Q: What does DFT-PBEsol give for Bi4PO4I (C2/m) (+1% isotropic strain within the (010) plane)?
A: The longest Bi–neighbour distance in the first coordination sphere is 2.427 Å and the strain along the (010) plane normal is -0.615 %.

Task: estimate the DFT-PBEsol result for BiPO4 (Cmcm).
Answer: longest Bi–neighbour distance in the first coordination sphere 2.670 Å

Task: estimate the DFT-PBEsol result for Bi4Cd4CaSr (P2/m) (+3% isotropic strain within the (001) plane).
Answer: longest Bi–neighbour distance in the first coordination sphere 3.444 Å and strain along the (001) plane normal -2.474 %

Q: What does rev-vdW-DF2 give for CoBiO2S (Pmm2) (1.5 GPa)?
A: The longest Bi–neighbour distance in the first coordination sphere is 2.869 Å and the ΔV/V is -2.349 %.

Task: estimate the DFT-PBEsol result for BiLiSeTe (Pmn21) (+3% axial strain in the [001] direction).
Answer: longest Bi–neighbour distance in the first coordination sphere 3.581 Å and mean transverse normal strain -0.443 %

Q: What does PBE+D3(BJ) give for BiSb3S2Te4 (Cm) (-0.8% axial strain in the [100] direction)?
A: The longest Bi–neighbour distance in the first coordination sphere is 3.212 Å and the mean transverse normal strain is 0.230 %.

Task: estimate the DFT-PBEsol result for Bi-IV (Cmce) (-0.8% biaxial strain in the (001) plane).
Answer: longest Bi–neighbour distance in the first coordination sphere 3.671 Å and strain along the (001) plane normal 0.753 %

Task: estimate the DFT-PBE result for BiCaI (Fmmm).
Answer: longest Bi–neighbour distance in the first coordination sphere 3.101 Å

Task: estimate the DFT-PBE result for BiSbS3 (C2) (+3.6% isotropic strain within the (100) plane).
Answer: longest Bi–neighbour distance in the first coordination sphere 2.645 Å and strain along the (100) plane normal -2.078 %

Task: estimate the DFT-PBEsol result for Cd3PBi (Cmme).
Answer: longest Bi–neighbour distance in the first coordination sphere 3.281 Å

Task: estimate the DFT-PBEsol result for ordered In0.75Ga0.25Bi (Pmm2) (+1.2% isotropic strain within the (100) plane).
Answer: longest Bi–neighbour distance in the first coordination sphere 3.940 Å and strain along the (100) plane normal -1.613 %

Task: estimate the DFT-PBE result for TaBiV2O10 (Pm) (at 4 GPa).
Answer: longest Bi–neighbour distance in the first coordination sphere 2.299 Å and ΔV/V -3.224 %

Task: estimate the DFT-PBE result for Ba2InBi (Amm2).
Answer: longest Bi–neighbour distance in the first coordination sphere 3.175 Å

Q: What does DFT-r2SCAN give for Bi2ZnSr2 (Ibam) (-1.2% axial strain in the [001] direction)?
A: The longest Bi–neighbour distance in the first coordination sphere is 2.825 Å and the mean transverse normal strain is 0.254 %.

Q: What does DFT-PBE give for Ge2Bi2Te5 (Cm) (+1% isotropic strain within the (010) plane)?
A: The longest Bi–neighbour distance in the first coordination sphere is 3.466 Å and the strain along the (010) plane normal is -0.110 %.

Q: What does rev-vdW-DF2 give for AlFeBi2O6 (Pmm2) (+2% isotropic strain within the (001) plane) (remark: not the ground state)?
A: The longest Bi–neighbour distance in the first coordination sphere is 2.335 Å and the strain along the (001) plane normal is -2.504 %.

Task: estimate the DFT-PBEsol result for Bi2Sn2Ni3 (C2/m) (-2% isotropic strain within the (010) plane).
Answer: longest Bi–neighbour distance in the first coordination sphere 2.751 Å and strain along the (010) plane normal 2.051 %

Task: estimate the DFT-PBE result for Bi3V3N8 (Pm) (+2.4% uniaxial strain along [100]).
Answer: longest Bi–neighbour distance in the first coordination sphere 2.357 Å and mean transverse normal strain -0.434 %

Q: What does DFT-PBEsol give for BiSb3SeTe5 (Imm2) (+0.75% isotropic strain within the (001) plane)?
A: The longest Bi–neighbour distance in the first coordination sphere is 3.153 Å and the strain along the (001) plane normal is -0.704 %.

Task: estimate the DFT-PBE result for TaBiBa2O6 (Pmm2).
Answer: longest Bi–neighbour distance in the first coordination sphere 2.455 Å

Q: What does PBE+D3(BJ) give for demicheleite-(Br) (BiSBr) (Pnma) (+2% isotropic strain within the (010) plane)?
A: The longest Bi–neighbour distance in the first coordination sphere is 3.039 Å.

Q: What does DFT-PBE give for NaBiO2 (C2/c) (-0.75% uniaxial strain along [001])?
A: The longest Bi–neighbour distance in the first coordination sphere is 2.382 Å and the mean transverse normal strain is 0.251 %.

Q: What does DFT-r2SCAN give for Ga6SbBi5 (Pmm2) (+2.4% uniaxial strain along [100])?
A: The longest Bi–neighbour distance in the first coordination sphere is 2.765 Å and the mean transverse normal strain is -0.619 %.

Q: What does DFT-PBE give for Mg10GeBi (C2) (+2.4% isotropic strain within the (001) plane)?
A: The longest Bi–neighbour distance in the first coordination sphere is 3.329 Å and the strain along the (001) plane normal is -2.419 %.

Task: estimate the DFT-PBE result for Bi4Ni3 (C2/m) (remark: doubtful).
Answer: longest Bi–neighbour distance in the first coordination sphere 2.844 Å

Task: estimate the DFT-PBEsol result for BiGaNi2 (Pmc21) (+2.4% axial strain in the [001] direction).
Answer: longest Bi–neighbour distance in the first coordination sphere 2.677 Å and mean transverse normal strain -1.048 %

Q: What does PBE+D3(BJ) give for BiSbS2I2 (Pmn21)?
A: The longest Bi–neighbour distance in the first coordination sphere is 2.770 Å.

Q: What does DFT-PBEsol give for LiBiZr2Se6 (Pmm2) (at 1.5 GPa)?
A: The longest Bi–neighbour distance in the first coordination sphere is 2.882 Å and the ΔV/V is -3.228 %.

Q: What does DFT-PBE give for Ba2ZnAsBi (Ima2) (+1.6% uniaxial strain along [100])?
A: The longest Bi–neighbour distance in the first coordination sphere is 2.916 Å and the mean transverse normal strain is -0.282 %.

Q: What does DFT-PBEsol give for BiSbO4 (Cmmm) (-0.8% isotropic strain within the (001) plane)?
A: The longest Bi–neighbour distance in the first coordination sphere is 2.369 Å and the strain along the (001) plane normal is 0.613 %.

Task: estimate the DFT-r2SCAN result for Bi4AsO4I (C2/m) (+0.75% axial strain in the [001] direction).
Answer: longest Bi–neighbour distance in the first coordination sphere 2.455 Å and mean transverse normal strain -0.153 %

Task: estimate the DFT-PBE result for BiAu2SbS4 (Cc) (+0.5% axial strain in the [001] direction).
Answer: longest Bi–neighbour distance in the first coordination sphere 2.908 Å and mean transverse normal strain -0.124 %